anatase TiO2 with 1 Sc for Ti and 1 interstitial Li in 16 formula units, lowest arrangement found, stress-free, space group Pmm2
functional: r2SCAN+rVV10
remark: not checked against measurements
mean Sc–X distance (X = bonded atom): 2.056 Å
shortest Sc–ligand distance: 2.024 Å
Sc-site ECoN: 5.8
Δr_max(Sc) from the ideal site: 0.01 Å
mean Ti–X distance (X = bonded atom): 1.948 Å
shortest Ti–ligand distance: 1.883 Å

NbAl3 [I4/mmm], Ir migration by the vacancy mechanism, on Al's site, paired with a vacancy of Al
functional: PBEsol on r2SCAN geometries
remark: not checked against measurements
solute–vacancy binding enthalpy at 0 K (positive when the pair is bound): -0.21 eV